{"formula": "LaAg(SeO4)2 (01-1) surface", "sg": "P-1, #2", "case": "O-terminated, with a half layer of O, LaSe and O beneath, from the bulk band edges", "xc": "HSE06", "E_vac − E_CBM [eV]": 3.28}
{"formula": "LaPO4", "sg": "P21/c", "case": "(001) surface, ending in O over 2 O, from the bulk band edges", "xc": "r2SCAN", "E_vac − E_CBM [eV]": 2.32}
{"formula": "In8As7P", "sg": "F-43m", "case": "(100) surface, ending in half a plane of In over 4 As, from the bulk band edges", "xc": "HSE06", "E_vac − E_CBM [eV]": 4.33}
{"formula": "Ca3HfZr2N6 (11-2) surface", "sg": "C2/m, #12", "case": "terminated by 3 N, with Ca3HfZr2 beneath, from the bulk band edges", "xc": "HSE06", "E_vac − E_CBM [eV]": 2.42}
{"formula": "Ca2MnVO6 (010) surface", "sg": "P2_1/m, #11", "case": "Ca2O2-terminated, with 2 O beneath, from the bulk band edges", "xc": "r2SCAN+U", "E_vac − E_CBM [eV]": 2.04}
{"formula": "Sr2MgH6 (10-10) surface", "sg": "P-3m1, #164", "case": "H-terminated, with Sr beneath, from the bulk band edges", "xc": "HSE06", "E_vac − E_CBM [eV]": -0.17}
{"formula": "WSe2", "sg": "P63mc", "case": "(0001) surface, ending in Se over W, Se and Se, from the bulk band edges", "xc": "r2SCAN+rVV10", "E_vac − E_CBM [eV]": 3.95, "expt.": "WSe2 (P63/mmc): electron affinity = 4 eV (n-type)"}
{"formula": "Ba4In2O7 (151) surface", "sg": "Cmcm, #63", "case": "terminated by a half layer of Ba, with InO2 beneath, from the bulk band edges", "xc": "r2SCAN+rVV10", "E_vac − E_CBM [eV]": 1.10}
{"formula": "Sr3Sn2O7 (111) surface", "sg": "Cmcm, #63", "case": "O-terminated, with 2 Sr beneath, from the bulk band edges", "xc": "HSE06", "E_vac − E_CBM [eV]": 1.49}
{"formula": "KCrV2O7 (100) surface", "sg": "P2/c, #13", "case": "terminated by a half layer of K, with O beneath, from the bulk band edges", "xc": "r2SCAN+U", "E_vac − E_CBM [eV]": 2.56}
{"formula": "CaNb2O(P4O13)(P2O7)", "sg": "C2/m", "case": "(110) surface, ending in 2 O (out of 3 O) over O (out of 3 O) and 2 P, from the bulk band edges", "xc": "HSE06", "E_vac − E_CBM [eV]": 6.58}
{"formula": "K3Os(SO2)(CN)4·H2O (001) surface", "sg": "P-1, #2", "case": "terminated by 2 K, with 2 N beneath, from the bulk band edges", "xc": "HSE06", "E_vac − E_CBM [eV]": 1.77}
{"formula": "KSbS2 (010) surface", "sg": "C2/c, #15", "case": "K-terminated, with Sb beneath, from the bulk band edges", "xc": "r2SCAN+rVV10", "E_vac − E_CBM [eV]": 2.50}
{"formula": "Ge4SeS3", "sg": "Pm", "case": "(103) surface, ending in Ge over half a plane of S, GeSe (out of GeSeS) and Ge, from the bulk band edges", "xc": "HSE06", "E_vac − E_CBM [eV]": 3.77}
{"formula": "MnSnGeO6 (110) surface", "sg": "P4_2nm, #102", "case": "terminated by 2 O, with O beneath, from the bulk band edges", "xc": "HSE06", "E_vac − E_CBM [eV]": 5.76}
{"formula": "BaZnO2 (10-10) surface", "sg": "P3_121, #152", "case": "O-terminated, with Ba beneath, from the bulk band edges", "xc": "HSE06", "E_vac − E_CBM [eV]": 1.26}